LAK on r2SCAN geometries run on amorphous InGaO_x (In/Ga = 1/5), O atom (neighbours Ga at 1.88 Å (which has 4 O), Ga at 1.88 Å (4 O), Ga at 1.94 Å (4 O); 2.22 Å from the defect) at an O vacancy (charge +2; the missing O was bonded to 2 In and 2 Ga; nearest metals Ga at 1.7 Å, Ga at 2.2 Å, In at 2.5 Å, In at 2.9 Å and Ga at 3.1 Å) (remark: such values missed their lab check; a learned potential made the glass; includes a lasting rearrangement of the glass) finished: ¹⁷O C_Q = 5.36 MHz, EFG asymmetry parameter η = 0.46
r2SCAN+rVV10 run on adsorbate-free AlAs(110), band of the C-C stretch of CH3 bonded to C (the lower in wavenumber of 2 such; one mode per cell) at the reacting site after the step AsH2C(CH3)3(g) → AsHC(CH3)3* + H* (at two bonded surface atoms (bare Al and bare As)), 1.4 nm² per periodic cell (remark: not checked against measurements; the product may have lower forms) finished: out-of-plane IR intensity per cell = 0.4 km/mol
DD-PBE0 on HSE06 geometries run on ferroelectric orthorhombic HfO₂, Va_O-Sr_Hf complex, charge +1, spin 1/2, on the O site with 3 Hf at a mean 2.10 Å, about C1 symmetry, nucleus: O with 3 Hf at 2.12 to 2.16 Å and 1 Sr at 2.72 Å, 2.66 Å from the atom with the most spin (remark: this charge is never the stable one; the electron may be partly the host's own) finished: ¹⁷O isotropic hyperfine coupling constant = -5.71 MHz, anisotropic ¹⁷O hyperfine coupling constant b (A∥ = a + 2b) = -3.77 MHz, site spin magnetisation (Voronoi-cell integration) = 0.020 electrons
r2SCAN ΔSCF on r2SCAN+rVV10 geometries run on bare Pt(111), surface Pt atom (bonded to 9 Pt, and to F of the adsorbate; 0.1 Å above the adsorbate-free surface's top heavy atom; one of 2 alike) beside reacted XeF2 (split into Xe (on Pt) and 2 × F (on Pt)), coverage 0.94 per nm² (remark: its lab check passed, but had no case like this; other products may be lower) finished: EB(Pt 4f7/2) (EF = 0, calibrated to one experimental line) = 71.49 eV, XPS chemical shift of Pt 4f7/2 from the substrate component = 0.43 eV, initial-state contribution to the Pt 4f7/2 core-level shift relative to the substrate peak = 0.34 eV, ΔBE_final(Pt 4f7/2) vs. substrate peak = 0.09 eV
DFT (r2SCAN) run on cubic diamond (C), S_C-S_C complex, ground-state configuration in each charge state finished: minimum principal component of the elastic dipole tensor, charge state +1, Fermi level at the valence band maximum (positive for expansion) = 28.8 eV, P2 (principal elastic dipole components ordered P1 ≤ P2 ≤ P3, positive = expansive), q = +1, EF = E_VBM = 32.5 eV, maximum eigenvalue of the elastic dipole tensor Pij for q = +1 and EF = E_VBM (positive = expansive) = 72.3 eV
PBEsol ΔSCF on HSE06 geometries run on SiO₂ (nitrided) on SiC (4H polytype, (112̄0) plane), O atom (bonded to 1 H at 0.97 Å and 2 Si at 1.74 to 1.75 Å; bonded to the added H; 3.3 Å into the amorphous SiO2 from the interface) at interstitial H (charge +1; 3.1 Å into the amorphous SiO2 from the interface) in a stack (remark: atoms' shifts narrowly missed their lab check; one small model of the interface) finished: O 1s chemical shift relative to the same atom in the absence of the defect = 4.00 eV, initial-state O 1s binding energy shift relative to the same atom in the defect-free structure = 3.79 eV, O 1s chemical shift due to final-state effects, relative to the same atom in the defect-free system = 0.21 eV
r2SCAN on HSE06 geometries run on 4H-SiC [P6₃mc, #186], Oᵢ-Sc_Si complex, 4H polytype, charge 0, spin 1/2, on the quasi-cubic site of Si, about Cs symmetry, nucleus: Si with 4 C at 1.83 to 1.88 Å, 1.83 Å from the atom with the most spin, mean of 2 alike (remark: the isotropic part lacks core polarization) finished: ²⁹Si isotropic hf coupling (Axx + Ayy + Azz)/3 = 28.1 MHz, b(²⁹Si) (A∥ = a + 2b) = -0.87 MHz
rev-vdW-DF2//r2SCAN+rVV10 run on α-cristobalite SiO2(101) with 4.9 NH2 per nm², etch step (*O)2SiF2 + HF(g) + NH3(g) → (*O)SiF3 + *OH + NH3(g) (HF breaking the Si-O back bond, with NH3 as the proton's relay; once the site has reacted with 1 HF), 1.63 nm² cell (remark: not checked against measurements; the surface is metastable, as it has a lower form) finished: E(slab with both reactants co-adsorbed) − E(slab) − ΣE(isolated molecules) = -1.19 eV, ΔE_rxn (separated reactants → separated products, best site found) = -0.44 eV
r2SCAN ΔSCF on r2SCAN+rVV10 geometries run on pristine monoclinic ZrO₂(1̄11), surface O atom (bonded to 3 Zr, and to Si of the adsorbate; 0.4 Å below the adsorbate-free surface's top heavy atom) beside intact adsorbed SiHCl3, areal coverage of 0.75 per square nanometer (remark: its lab check passed, but had no case like this; at best metastable, as a reacted form is lower) finished: O 1s core ionization energy (relative to the vacuum level of the surface with no adsorbate, calibrated using one experimental peak) = 536.11 eV, XPS chemical shift of O 1s from the substrate component = 0.96 eV, initial-state contribution to the O 1s core-level shift relative to the substrate peak = 0.50 eV, ΔBE_final(O 1s) vs. substrate peak = 0.46 eV
optB86b-vdW run on a parallel bilayer of CdI2-type PbCl2 in AbC AbC stacking, sites lettered from the bottom, anions in capitals (remark: not checked against measurements) finished: vertical separation between the closest atomic planes of neighboring layers = 2.713 Å, interlayer C-mode frequency (rigid-layer approximation) = 16.6 cm^-1, interlayer breathing mode of rigid layers = 25.4 cm^-1
HSE06 at r2SCAN's lattice run on zinc-blende GaSb [F-43m], vacancy of Sb next to interstitial H, charge 0, Cs symmetry, local vibrational mode: the 3rd highest of 3, a bend or wag of H across its bond to Ga finished: harmonic mode frequency ω (64-site supercell, Brillouin zone sampled at one point) = 494 cm^-1
rev-vdW-DF2 on r2SCAN+rVV10 geometries run on hydrogenated amorphous silicon-carbon alloy (a-SiC:H) with 42 at.% H (model composition Si₄₀C₄₄H₆₀), reaction Si-CH3 + H2S → Si-SH + CH4 of one molecule with one Si-CH3 bond, lowest obtained in a survey of bonds of the same type (remark: barely checked against measurements; the glass is a bond-switching model; probably about 0.2 eV too low, to judge by coupled cluster on molecules) finished: transition-state energy relative to the gas-phase molecule and pristine glass = 1.78 eV
optB88-vdW//rev-vdW-DF2 run on HI on Ru(0001) with 1.9 chd nm⁻² preadsorbed, 1.59 nm² cell, chd: 1,3-cyclohexadiene (remark: the same calculation in rev-vdW-DF2 missed its lab check on clean surfaces) finished: adsorption energy ΔE_ads (exothermic negative) = -0.66 eV
hybrid DFT (HSE06) run on Zn_Al defect near the interface between amorphous Al₂O₃ and the amorphous InGaZn₄O₇ beneath it, site in the amorphous Al₂O₃ film, 5.1 Å off interface 2, CN = 5 (O) (remark: one site in one model; includes a wider rearrangement of the stack; involves a charge at which the stack's own anions bond to each other; not converged with the cell's size; this method missed its lab check) finished: effective electron correlation energy, U_eff, of the defect in charge state 0 = -1.16 eV
HSE06-D3(BJ)//r2SCAN+rVV10 with a ωB97M-V cluster correction run on hydrogen-terminated germanium (111) with one Ge-H bond per top-layer atom, etch step (*Ge)SiH2Cl + H2O(g) → *GeH + SiH2Cl(OH)(g) (H2O breaking the last Si-Ge back bond), A_cell = 1.25 nm² (remark: not checked against measurements) finished: E_ads = E(surface + reactant) − E(surface) − E(reactant) = -0.17 eV, relative energy of the separated products (separated reactants = 0) = -0.49 eV, reaction energy before product desorption (relative to isolated reactants) = -0.79 eV, E_des of the gaseous product = 0.30 eV
HSE06 on r2SCAN geometries run on amorphous phase of In-Ga-Zn-O with 3:2:1 cation stoichiometry, O atom (bonded to 1 In and 2 Ga at 1.86 to 2.27 Å), melt-quench model no. 8, without defects (remark: such values missed their lab check; a learned potential made the glass) finished: ¹⁷O C_Q = 5.58 MHz
r2SCAN+rVV10 run on bilayer of BP on MoSSe in AbA Ac stacking (sites lettered from the bottom, anions upper case, MoSSe as S-Mo-Se from the bottom), stacking listed bottom to top, anions in uppercase, layers strained to a common in-plane lattice constant (remark: not checked against measurements) finished: ΔE relative to AbA Ba stacking = 27.44 meV per unit cell, vertical separation between the closest atomic planes of neighboring layers = 3.864 Å, potential step ΔV (upper minus lower vacuum) = 834.5 mV
ωB97M-V/SMD//B3LYP-D4 run on HF₂⁻-driven Si-O bond-breaking step of Si(CH₃)₂-O within the low-k organosilicate model ring Si(CH₃)₂O(SiH₂O), in water, 3 additional explicit H₂O, etchant at 1 mol L⁻¹, associative reaction path (remark: this method missed its lab check; no saddle was found, so a constrained structure stands in for it) finished: electronic energy of TS2 (Si-O bond cleavage) relative to the separated reactants = -35.0 kJ mol⁻¹
r2SCAN on HSE06 geometries run on beta-Ga₂O₃, Li_Ga-F_O complex, charge 0, spin 1/2, on the Ga site with 4 O at a mean 1.84 Å and the O site with 3 Ga at a mean 1.91 Å, about C1 symmetry, nucleus: O with 3 Ga at 1.85 to 1.99 Å, 2.54 Å from the atom with the most spin (remark: in a test radical the isotropic part was over 25% off the all-electron value) finished: ¹⁷O isotropic hyperfine coupling constant = -35.4 MHz, anisotropic ¹⁷O hyperfine coupling constant b (A∥ = a + 2b) = -26.0 MHz
r2SCAN+rVV10 run on Br_Se-substituted γ-InSe (R3m) at an Br fraction of 2% on the Se site, 3.4×10²⁰ cm⁻³, bulk layered crystal, periodic array of neutral dopants, site beside 3 In (in its layer's upper half, along z), at the undoped r2SCAN+rVV10 lattice, a competing form, site symmetry m (remark: not checked against measurements) finished: total energy relative to the favored structure with 3m site symmetry = 0.05 eV, ⟨dNN⟩ around Br = 2.962 Å, shortest Br nearest-neighbor distance = 2.728 Å, length of the longest bond between bromine and its nearest neighbours = 3.430 Å, deviation of the bromine position from the ideal site = 0.19 Å, net magnetic moment per dopant = 1 μ_B
r2SCAN+rVV10 with HSE06 band edges + a hydrogenic model with r2SCAN's band mass run on rock-salt PbSe [Fm3̄m, #225], K_Pb (remark: spin-orbit coupling matters here, and is left out; this method missed its lab check) finished: trap level Et − Ev (-/0) = 0.00 eV, trap depth Ec − Et (-/0) = 0.72 eV
LAK on r2SCAN geometries run on amorphous phase of In-Ga-Zn-O with 10:1:1 cation stoichiometry, O atom (bonded to 2 In and 1 Ga; 2.80 Å from the defect) at an O vacancy holding one H (charge +1; as H on metal; the missing O was bonded to 2 In and 1 Ga; nearest metals Ga at 2.0 Å, In at 2.3 Å, In at 2.7 Å, Zn at 3.7 Å and Ga at 3.8 Å) (remark: such values missed their lab check; a learned potential made the glass) finished: ¹⁷O C_Q = -4.48 MHz
HSE06 on r2SCAN geometries run on amorphous In-Ga-Zn oxide (In:Ga:Zn = 1:2:1), O atom (bonded to 3 Ga; 3.85 Å from the defect) at interstitial H (charge +1; as a hydroxyl; nearest metals Ga at 2.5 Å, Ga at 2.5 Å, Zn at 2.9 Å, In at 3.0 Å and In at 3.9 Å) (remark: such values missed their lab check; a learned potential made the glass) finished: ¹⁷O C_Q = 5.99 MHz
HSE06 on r2SCAN geometries run on amorphous InZnO_x (In/Zn = 1/3), In atom (bonded to 6 O at 2.07 to 2.37 Å), melt-quench model no. 6, without defects (remark: such values missed their lab check, which had only other elements; a learned potential made the glass) finished: C_Q (e²qQ/h) of ¹¹⁵In = -241 MHz